Q: What does r2SCAN give for Fe₃Ir₂ (space group C2/m)?
A: The Bader volume averaged over Fe sites is 10.1 Å3 and the Bader volume averaged over Ir sites is 17.3 Å3.

Task: estimate the r2SCAN+U result for Co7O2(AsO6)(AsO4) (space group Imma).
Answer: effective mass of electrons 0.42 m0

Q: What does r2SCAN give for YMgAu₂Ga₂ (space group P3̄m1)?
A: The ΔH_f is -0.68 eV per atom.

Task: estimate the r2SCAN result for V3Mn2Al2 (space group R-3m).
Answer: elastic modulus c11 258 GPa, elastic modulus c12 50.1 GPa, elastic modulus c13 37.0 GPa, elastic modulus c33 273 GPa, elastic modulus c44 84.7 GPa and elastic modulus c14 24.0 GPa

Task: estimate the r2SCAN result for MnBPO (space group Pmc2₁).
Answer: (ρλ)_max (worst transport axis) 290 ×10⁻¹⁶ Ω m²

Task: estimate the r2SCAN result for SrCuOSe (space group P63mc).
Answer: reflectivity for light of wavelength 450 nm 10 %, reflectivity for light of wavelength 550 nm 18 %, reflectivity for light of wavelength 633 nm 29 % and reflectivity for light of wavelength 650 nm 29 %

Q: What does r2SCAN give for TaNbAuZn (space group Cmm2)?
A: The absorption cross section per unit volume of a small sphere in water from 400 to 700 nm is 15 μm²/μm³ and the absorption cross section per unit volume of a small sphere in water from 700 to 1350 nm is 3.9 μm²/μm³.

Task: estimate the r2SCAN result for Y₂PdGeSi (space group C2/m).
Answer: V/N 20.3 Å^3/atom

Q: What does r2SCAN+rVV10 give for Li₂CeCl₆ (space group P3̄1c)?
A: The V/N is 23.9 Å^3/atom.

Task: estimate the r2SCAN result for LaPd₂SiP (space group I4mm).
Answer: electric field gradient V_zz at P 3.81 ×10²¹ V/m² and η_Q(P) 0.00

Q: What does HSE06 give for Ba₂PuO₅ (space group C2/c)?
A: The calculated E_g (direct) is 2.70 eV.

Q: What does r2SCAN give for YCoRuSi2 (space group I-4m2)?
A: The n(Si 3p) per atom summed over filled states is 2.9 and the occupied Si 3p band center relative to the Fermi level is -3.64 eV.

Q: What does r2SCAN with spin–orbit coupling give for Rb2BaP4O12 (space group I-4)?
A: The spin-orbit-induced spin splitting in the valence band is 23 meV and the spin splitting Δ_CB is 0.00 meV.

Task: estimate the r2SCAN result for YScRuO₆ (space group P3̄1c).
Answer: ΔH_f -2.52 eV per atom

Q: What does r2SCAN+U give for CrOF3 (space group P41)?
A: The total magnetic moment per atom is 0.20 μ_B/atom.

Task: estimate the r2SCAN+rVV10 result for AgTeI3 (space group P1).
Answer: average QTAIM charge of Ag 0.36 e, average QTAIM charge of Te 0.40 e and average QTAIM charge of I -0.25 e